Computed values

compound; symmetry; case; theory; remark; result
Al4 C5 Zr2; R-3m; electrons; r²SCAN with spin–orbit coupling; The undoped crystal's own electrons and holes change the coefficient by 10 μV/K or more up to 10²¹ per cm³ at 300 K, up to 10²¹ at 600 K and up to 10²¹ at 900 K, and the second set's often at heavier doping and lower temperature too. Those values hang on the overlap, and on giving electrons and holes the same relaxation time. r2SCAN can close a real gap. HSE06 gives these bands no gap; "Seebeck coefficient at 900 K and a carrier concentration of 1e+18 cm⁻³ -7 μV K⁻¹; Seebeck coefficient at 900 K and a carrier concentration of 1e+19 cm⁻³ -7 μV K⁻¹; Seebeck coefficient at 900 K and a carrier concentration of 1e+20 cm⁻³ -7 μV K⁻¹; Seebeck coefficient at 900 K and a carrier concentration of 1e+21 cm⁻³ -11 μV K⁻¹"
double perovskite Ca2ScNbO6; -; electrons; HSE06 with spin–orbit coupling; -; "Seebeck coefficient at 900 K and a carrier concentration of 1e+18 cm⁻³ -771 μV K⁻¹; Seebeck coefficient at 900 K and a carrier concentration of 1e+19 cm⁻³ -572 μV K⁻¹; Seebeck coefficient at 900 K and a carrier concentration of 1e+20 cm⁻³ -377 μV K⁻¹; Seebeck coefficient at 900 K and a carrier concentration of 1e+21 cm⁻³ -194 μV K⁻¹"
cubic SiP2; -; holes; r²SCAN with spin–orbit coupling; The undoped crystal's own electrons and holes change the coefficient by 10 μV/K or more up to 10²¹ per cm³ at 300 K, up to 10²¹ at 600 K and up to 10²¹ at 900 K, and the second set's often at heavier doping and lower temperature too. Those values hang on the overlap, and on giving electrons and holes the same relaxation time. r2SCAN can close a real gap. HSE06 gives these bands no gap; "Seebeck coefficient at 900 K and a carrier concentration of 1e+18 cm⁻³ 14 μV K⁻¹; Seebeck coefficient at 900 K and a carrier concentration of 1e+19 cm⁻³ 14 μV K⁻¹; Seebeck coefficient at 900 K and a carrier concentration of 1e+20 cm⁻³ 15 μV K⁻¹; Seebeck coefficient at 900 K and a carrier concentration of 1e+21 cm⁻³ 20 μV K⁻¹"
As2 Sr1 Zn2; P-3m1; holes; r²SCAN with spin–orbit coupling; The undoped crystal's own electrons and holes change the coefficient by 10 μV/K or more up to 10¹⁹ per cm³ at 900 K, and the second set's often at heavier doping and lower temperature too. Those values hang on the gap, and on giving electrons and holes the same relaxation time. r2SCAN usually makes a gap too narrow. HSE06 gives these bands a gap of 1.05 eV; "Seebeck coefficient at 900 K and a carrier concentration of 1e+18 cm⁻³ 68 μV K⁻¹; Seebeck coefficient at 900 K and a carrier concentration of 1e+19 cm⁻³ 362 μV K⁻¹; Seebeck coefficient at 900 K and a carrier concentration of 1e+20 cm⁻³ 200 μV K⁻¹; Seebeck coefficient at 900 K and a carrier concentration of 1e+21 cm⁻³ 84 μV K⁻¹"
Ca5Al6O14; Cmc21; electrons; HSE06 with spin–orbit coupling; -; "Seebeck coefficient at 900 K and a carrier concentration of 1e+18 cm⁻³ -531 μV K⁻¹; Seebeck coefficient at 900 K and a carrier concentration of 1e+19 cm⁻³ -335 μV K⁻¹; Seebeck coefficient at 900 K and a carrier concentration of 1e+20 cm⁻³ -154 μV K⁻¹"
Ga4 Sb2 Sn1 Te1; I-42m; electrons; HSE06 with spin–orbit coupling; -; "Seebeck coefficient at 900 K and a carrier concentration of 1e+18 cm⁻³ -461 μV K⁻¹; Seebeck coefficient at 900 K and a carrier concentration of 1e+19 cm⁻³ -333 μV K⁻¹; Seebeck coefficient at 900 K and a carrier concentration of 1e+20 cm⁻³ -190 μV K⁻¹"
Mo3 Sc2 Si4; Pnma; electrons; r²SCAN with spin–orbit coupling; The undoped crystal's own electrons and holes change the coefficient by 10 μV/K or more up to 10²¹ per cm³ at 300 K, up to 10²¹ at 600 K and up to 10²¹ at 900 K, and the second set's often at heavier doping and lower temperature too. Those values, of which some even have their sign reversed, hang on the overlap, and on giving electrons and holes the same relaxation time. HSE06 gives these bands no gap; "Seebeck coefficient at 900 K and a carrier concentration of 1e+18 cm⁻³ -14 μV K⁻¹; Seebeck coefficient at 900 K and a carrier concentration of 1e+19 cm⁻³ -15 μV K⁻¹; Seebeck coefficient at 900 K and a carrier concentration of 1e+20 cm⁻³ -18 μV K⁻¹; Seebeck coefficient at 900 K and a carrier concentration of 1e+21 cm⁻³ -44 μV K⁻¹"
Au2 S3 Sn1; Cmc21; holes; r²SCAN with spin–orbit coupling; -; "Seebeck coefficient at 900 K and a carrier concentration of 1e+18 cm⁻³ 640 μV K⁻¹; Seebeck coefficient at 900 K and a carrier concentration of 1e+19 cm⁻³ 446 μV K⁻¹; Seebeck coefficient at 900 K and a carrier concentration of 1e+20 cm⁻³ 254 μV K⁻¹; Seebeck coefficient at 900 K and a carrier concentration of 1e+21 cm⁻³ 102 μV K⁻¹"
Rh1 Si1; P21/c; holes; r²SCAN with spin–orbit coupling; The undoped crystal's own electrons and holes change the coefficient by 10 μV/K or more up to 10²⁰ per cm³ at 300 K, up to 10²¹ at 600 K and up to 10²¹ at 900 K, and the second set's often at heavier doping and lower temperature too. Those values, of which some even have their sign reversed, hang on the overlap, and on giving electrons and holes the same relaxation time. HSE06 gives these bands no gap; "Seebeck coefficient at 900 K and a carrier concentration of 1e+18 cm⁻³ -20 μV K⁻¹; Seebeck coefficient at 900 K and a carrier concentration of 1e+19 cm⁻³ -19 μV K⁻¹; Seebeck coefficient at 900 K and a carrier concentration of 1e+20 cm⁻³ -14 μV K⁻¹; Seebeck coefficient at 900 K and a carrier concentration of 1e+21 cm⁻³ 36 μV K⁻¹"
Cd1 Te2 Zn1; P-4m2; electrons; r²SCAN with spin–orbit coupling; -; "Seebeck coefficient at 900 K and a carrier concentration of 1e+18 cm⁻³ -358 μV K⁻¹; Seebeck coefficient at 900 K and a carrier concentration of 1e+19 cm⁻³ -178 μV K⁻¹; Seebeck coefficient at 900 K and a carrier concentration of 1e+20 cm⁻³ -87 μV K⁻¹"
Sr2Mg2As3; C2/m; holes; r²SCAN with spin–orbit coupling; The undoped crystal's own electrons and holes change the coefficient by 10 μV/K or more up to 10¹⁸ per cm³ at 600 K and up to 10¹⁹ at 900 K, and the second set's often at heavier doping and lower temperature too. Those values hang on the gap, and on giving electrons and holes the same relaxation time. r2SCAN usually makes a gap too narrow. HSE06 gives these bands a gap of 1.00 eV; "Seebeck coefficient at 900 K and a carrier concentration of 1e+18 cm⁻³ 183 μV K⁻¹; Seebeck coefficient at 900 K and a carrier concentration of 1e+19 cm⁻³ 388 μV K⁻¹; Seebeck coefficient at 900 K and a carrier concentration of 1e+20 cm⁻³ 224 μV K⁻¹; Seebeck coefficient at 900 K and a carrier concentration of 1e+21 cm⁻³ 43 μV K⁻¹"
P2 Sr1; P21/c; holes; r²SCAN with spin–orbit coupling; The undoped crystal's own electrons and holes change the coefficient by 10 μV/K or more up to 10¹⁸ per cm³ at 900 K, and the second set's often at heavier doping and lower temperature too. Those values hang on the gap, and on giving electrons and holes the same relaxation time. r2SCAN usually makes a gap too narrow. HSE06 gives these bands a gap of 1.44 eV; "Seebeck coefficient at 900 K and a carrier concentration of 1e+18 cm⁻³ 583 μV K⁻¹; Seebeck coefficient at 900 K and a carrier concentration of 1e+19 cm⁻³ 486 μV K⁻¹; Seebeck coefficient at 900 K and a carrier concentration of 1e+20 cm⁻³ 293 μV K⁻¹; Seebeck coefficient at 900 K and a carrier concentration of 1e+21 cm⁻³ 131 μV K⁻¹"
Y3O3S; R-3; electrons; r²SCAN with spin–orbit coupling; The undoped crystal's own electrons and holes change the coefficient by 10 μV/K or more up to 10¹⁸ per cm³ at 900 K, and the second set's often at heavier doping and lower temperature too. Those values hang on the gap, and on giving electrons and holes the same relaxation time. r2SCAN usually makes a gap too narrow. HSE06 gives these bands a gap of 1.39 eV; "Seebeck coefficient at 900 K and a carrier concentration of 1e+18 cm⁻³ -485 μV K⁻¹; Seebeck coefficient at 900 K and a carrier concentration of 1e+19 cm⁻³ -443 μV K⁻¹; Seebeck coefficient at 900 K and a carrier concentration of 1e+20 cm⁻³ -258 μV K⁻¹; Seebeck coefficient at 900 K and a carrier concentration of 1e+21 cm⁻³ -100 μV K⁻¹"
As1 Rh1 Sb1; P21/c; electrons; HSE06 with spin–orbit coupling; -; "Seebeck coefficient at 900 K and a carrier concentration of 1e+18 cm⁻³ 42 μV K⁻¹; Seebeck coefficient at 900 K and a carrier concentration of 1e+19 cm⁻³ -285 μV K⁻¹; Seebeck coefficient at 900 K and a carrier concentration of 1e+20 cm⁻³ -307 μV K⁻¹; Seebeck coefficient at 900 K and a carrier concentration of 1e+21 cm⁻³ -154 μV K⁻¹"
Cd1 Se3 Zn2; Cc; holes; HSE06 with spin–orbit coupling; -; "Seebeck coefficient at 900 K and a carrier concentration of 1e+18 cm⁻³ 666 μV K⁻¹; Seebeck coefficient at 900 K and a carrier concentration of 1e+19 cm⁻³ 468 μV K⁻¹; Seebeck coefficient at 900 K and a carrier concentration of 1e+20 cm⁻³ 277 μV K⁻¹; Seebeck coefficient at 900 K and a carrier concentration of 1e+21 cm⁻³ 120 μV K⁻¹"
Cu2 Ga2 Se3 Te1; C2; electrons; r²SCAN with spin–orbit coupling; The undoped crystal's own electrons and holes change the coefficient by 10 μV/K or more up to 10¹⁸ per cm³ at 900 K, and the second set's often at heavier doping and lower temperature too. Those values hang on the gap, and on giving electrons and holes the same relaxation time. r2SCAN usually makes a gap too narrow. HSE06 gives these bands a gap of 1.22 eV; "Seebeck coefficient at 900 K and a carrier concentration of 1e+18 cm⁻³ -257 μV K⁻¹; Seebeck coefficient at 900 K and a carrier concentration of 1e+19 cm⁻³ -166 μV K⁻¹; Seebeck coefficient at 900 K and a carrier concentration of 1e+20 cm⁻³ -93 μV K⁻¹"
Ba1 Ca4 Te5; C2/m; electrons; r²SCAN with spin–orbit coupling; -; "Seebeck coefficient at 900 K and a carrier concentration of 1e+18 cm⁻³ -630 μV K⁻¹; Seebeck coefficient at 900 K and a carrier concentration of 1e+19 cm⁻³ -433 μV K⁻¹; Seebeck coefficient at 900 K and a carrier concentration of 1e+20 cm⁻³ -239 μV K⁻¹; Seebeck coefficient at 900 K and a carrier concentration of 1e+21 cm⁻³ -75 μV K⁻¹"
Bi2 Br1 Ho1 O4; P4/mmm; holes; DFT-HSE06; -; "Seebeck coefficient at 900 K and a carrier concentration of 1e+18 cm⁻³ 725 μV K⁻¹; Seebeck coefficient at 900 K and a carrier concentration of 1e+19 cm⁻³ 527 μV K⁻¹; Seebeck coefficient at 900 K and a carrier concentration of 1e+20 cm⁻³ 332 μV K⁻¹; Seebeck coefficient at 900 K and a carrier concentration of 1e+21 cm⁻³ 156 μV K⁻¹"
Zr2TiSnO8; P2; holes; HSE06 with spin–orbit coupling; -; "Seebeck coefficient at 900 K and a carrier concentration of 1e+18 cm⁻³ 862 μV K⁻¹; Seebeck coefficient at 900 K and a carrier concentration of 1e+19 cm⁻³ 664 μV K⁻¹; Seebeck coefficient at 900 K and a carrier concentration of 1e+20 cm⁻³ 466 μV K⁻¹; Seebeck coefficient at 900 K and a carrier concentration of 1e+21 cm⁻³ 271 μV K⁻¹"
vacancy-ordered double perovskite Rb2PdBr6; Fm-3m; electrons; HSE06 with spin–orbit coupling; -; "Seebeck coefficient at 900 K and a carrier concentration of 1e+18 cm⁻³ -616 μV K⁻¹; Seebeck coefficient at 900 K and a carrier concentration of 1e+19 cm⁻³ -428 μV K⁻¹; Seebeck coefficient at 900 K and a carrier concentration of 1e+20 cm⁻³ -236 μV K⁻¹; Seebeck coefficient at 900 K and a carrier concentration of 1e+21 cm⁻³ -77 μV K⁻¹"
Bi2MgHfO6; R3; electrons; r²SCAN with spin–orbit coupling; -; "Seebeck coefficient at 900 K and a carrier concentration of 1e+18 cm⁻³ -701 μV K⁻¹; Seebeck coefficient at 900 K and a carrier concentration of 1e+19 cm⁻³ -503 μV K⁻¹; Seebeck coefficient at 900 K and a carrier concentration of 1e+20 cm⁻³ -307 μV K⁻¹; Seebeck coefficient at 900 K and a carrier concentration of 1e+21 cm⁻³ -128 μV K⁻¹"
CaMgS2; R-3m; holes; r²SCAN with spin–orbit coupling; -; "Seebeck coefficient at 900 K and a carrier concentration of 1e+18 cm⁻³ 708 μV K⁻¹; Seebeck coefficient at 900 K and a carrier concentration of 1e+19 cm⁻³ 511 μV K⁻¹; Seebeck coefficient at 900 K and a carrier concentration of 1e+20 cm⁻³ 321 μV K⁻¹; Seebeck coefficient at 900 K and a carrier concentration of 1e+21 cm⁻³ 161 μV K⁻¹"
Al2 Mg2 Se3 Te2; P-3m1; electrons; HSE06 with spin–orbit coupling; -; "Seebeck coefficient at 900 K and a carrier concentration of 1e+18 cm⁻³ -654 μV K⁻¹; Seebeck coefficient at 900 K and a carrier concentration of 1e+19 cm⁻³ -456 μV K⁻¹; Seebeck coefficient at 900 K and a carrier concentration of 1e+20 cm⁻³ -262 μV K⁻¹; Seebeck coefficient at 900 K and a carrier concentration of 1e+21 cm⁻³ -98 μV K⁻¹"
Mo3 S2 Se4; P3m1; holes; HSE06 with spin–orbit coupling; -; "Seebeck coefficient at 900 K and a carrier concentration of 1e+18 cm⁻³ 138 μV K⁻¹; Seebeck coefficient at 900 K and a carrier concentration of 1e+19 cm⁻³ 469 μV K⁻¹; Seebeck coefficient at 900 K and a carrier concentration of 1e+20 cm⁻³ 292 μV K⁻¹; Seebeck coefficient at 900 K and a carrier concentration of 1e+21 cm⁻³ 123 μV K⁻¹"
Cs2 Ge2 Hg3 S8; P-1; holes; r²SCAN with spin–orbit coupling; -; "Seebeck coefficient at 900 K and a carrier concentration of 1e+18 cm⁻³ 759 μV K⁻¹; Seebeck coefficient at 900 K and a carrier concentration of 1e+19 cm⁻³ 560 μV K⁻¹; Seebeck coefficient at 900 K and a carrier concentration of 1e+20 cm⁻³ 362 μV K⁻¹; Seebeck coefficient at 900 K and a carrier concentration of 1e+21 cm⁻³ 167 μV K⁻¹"
Cu1 In1 S4 Y2; Cmcm; holes; r²SCAN with spin–orbit coupling; The undoped crystal's own electrons and holes change the coefficient by 10 μV/K or more up to 10¹⁸ per cm³ at 900 K, and the second set's often at heavier doping and lower temperature too. Those values hang on the gap, and on giving electrons and holes the same relaxation time. r2SCAN usually makes a gap too narrow. HSE06 gives these bands a gap of 1.35 eV; "Seebeck coefficient at 900 K and a carrier concentration of 1e+18 cm⁻³ 275 μV K⁻¹; Seebeck coefficient at 900 K and a carrier concentration of 1e+19 cm⁻³ 426 μV K⁻¹; Seebeck coefficient at 900 K and a carrier concentration of 1e+20 cm⁻³ 246 μV K⁻¹; Seebeck coefficient at 900 K and a carrier concentration of 1e+21 cm⁻³ 108 μV K⁻¹"
schiavinatoite (NbBO4); -; holes; HSE06 with spin–orbit coupling; -; "Seebeck coefficient at 900 K and a carrier concentration of 1e+18 cm⁻³ 769 μV K⁻¹; Seebeck coefficient at 900 K and a carrier concentration of 1e+19 cm⁻³ 571 μV K⁻¹; Seebeck coefficient at 900 K and a carrier concentration of 1e+20 cm⁻³ 374 μV K⁻¹; Seebeck coefficient at 900 K and a carrier concentration of 1e+21 cm⁻³ 190 μV K⁻¹"
Ba1 Mo1 N2 O1; C2221; electrons; r²SCAN with spin–orbit coupling; The undoped crystal's own electrons and holes change the coefficient by 10 μV/K or more up to 10¹⁸ per cm³ at 900 K, and the second set's often at heavier doping and lower temperature too. Those values hang on the gap, and on giving electrons and holes the same relaxation time. r2SCAN usually makes a gap too narrow. HSE06 gives these bands a gap of 1.85 eV; "Seebeck coefficient at 900 K and a carrier concentration of 1e+18 cm⁻³ -651 μV K⁻¹; Seebeck coefficient at 900 K and a carrier concentration of 1e+19 cm⁻³ -472 μV K⁻¹; Seebeck coefficient at 900 K and a carrier concentration of 1e+20 cm⁻³ -279 μV K⁻¹; Seebeck coefficient at 900 K and a carrier concentration of 1e+21 cm⁻³ -118 μV K⁻¹"
Cd1 Cu2 S3 Se1 Sn1; Cm; electrons; r²SCAN with spin–orbit coupling; The undoped crystal's own electrons and holes change the coefficient by 10 μV/K or more up to 10¹⁸ per cm³ at 600 K and up to 10¹⁹ at 900 K, and the second set's often at heavier doping and lower temperature too. Those values hang on the gap, and on giving electrons and holes the same relaxation time. r2SCAN usually makes a gap too narrow. HSE06 gives these bands a gap of 0.97 eV; "Seebeck coefficient at 900 K and a carrier concentration of 1e+18 cm⁻³ -93 μV K⁻¹; Seebeck coefficient at 900 K and a carrier concentration of 1e+19 cm⁻³ -122 μV K⁻¹; Seebeck coefficient at 900 K and a carrier concentration of 1e+20 cm⁻³ -92 μV K⁻¹"
Br3 O1 Pa1; C2/m; holes; r²SCAN with spin–orbit coupling; -; "Seebeck coefficient at 900 K and a carrier concentration of 1e+18 cm⁻³ 756 μV K⁻¹; Seebeck coefficient at 900 K and a carrier concentration of 1e+19 cm⁻³ 558 μV K⁻¹; Seebeck coefficient at 900 K and a carrier concentration of 1e+20 cm⁻³ 361 μV K⁻¹; Seebeck coefficient at 900 K and a carrier concentration of 1e+21 cm⁻³ 173 μV K⁻¹"
Bi1 O6 Sc1 Sr2; P21/c; holes; r²SCAN with spin–orbit coupling; -; "Seebeck coefficient at 900 K and a carrier concentration of 1e+18 cm⁻³ 901 μV K⁻¹; Seebeck coefficient at 900 K and a carrier concentration of 1e+19 cm⁻³ 703 μV K⁻¹; Seebeck coefficient at 900 K and a carrier concentration of 1e+20 cm⁻³ 505 μV K⁻¹; Seebeck coefficient at 900 K and a carrier concentration of 1e+21 cm⁻³ 308 μV K⁻¹"
Ba1 Bi2 O1 Sr3; I4mm; electrons; r²SCAN with spin–orbit coupling; The undoped crystal's own electrons and holes change the coefficient by 10 μV/K or more up to 10¹⁸ per cm³ at 900 K, and the second set's often at heavier doping and lower temperature too. Those values hang on the gap, and on giving electrons and holes the same relaxation time. r2SCAN usually makes a gap too narrow. HSE06 gives these bands a gap of 0.68 eV; "Seebeck coefficient at 900 K and a carrier concentration of 1e+18 cm⁻³ -184 μV K⁻¹; Seebeck coefficient at 900 K and a carrier concentration of 1e+19 cm⁻³ -282 μV K⁻¹; Seebeck coefficient at 900 K and a carrier concentration of 1e+20 cm⁻³ -130 μV K⁻¹"